Simulation summary

When the Co solute atom at the (0001) surface of Ru (P6_3/mmc, no. 194) (Co terrace adatom in the fcc position, close-packed type A step with a fourfold microfacet, unreconstructed (01-19) vicinal slab, step types alternating between A and B, terraces of mean width 10.5 Å, 8.1 Å of step length per Co atom) is calculated with PBEsol, the local magnetic moment on Co is 1.7 μ_B.